First-principles data

crystal; case; method; change in the cell's outward dipole (with the products adsorbed, from the surface before the step) [e Å]
hydroxylated α-cristobalite SiO2(101) (4.9 OH/nm², single silanols); etch step (*O)3SiCl + H2O(g) → (*O)2SiCl(OH) + *OH (H2O breaking the Si-O back bond), 1.63 nm² cell; r2SCAN+rVV10; 0.30